DFT results

Q: What does DFT (PBEsol) give for iron monosilicide (Fm-3m, No. 225) (remark: not the ground state; doubtful: it includes the strain energy of another functional's geometry)?
A: The energy difference ΔE with respect to the P213 phase is 818.6 meV per atom.

Q: What does PET-OMAD-S+D3(BJ) (machine-learned potential) give for SiO2 (I41/amd)?
A: The energy difference ΔE with respect to the P213 phase is 52.08 meV per atom.